DFT results

Within HSE, an O vacancy with added NH near the interface of orthorhombic Hf0.5Zr0.5O2(100) on amorphous SiO2 (0.3 Å into the orthorhombic Hf0.5Zr0.5O2 from interface 1) (remark: one site in one model; a metastable level; a nearby site is lower; a lower state of another sort isn't counted; includes a wider rearrangement of the stack; its depth differs with its charge; this method missed its lab check) is found to have an Et − EV (+2/+1, o-Hf₀.₅Zr₀.₅O₂) of 2.05 eV.
an individual Pd atom on the (211) surface of Mo was studied in RPBE (remark: the same calculation in r2SCAN+rVV10 missed its lab check on barriers), where its hopping diffusion barrier E_hop along the lowest-barrier direction equals 0.238 eV, its activation energy for adatom hopping in the second easiest direction equals 1.023 eV and its energy barrier for the exchange mechanism with a surface atom equals 1.561 eV.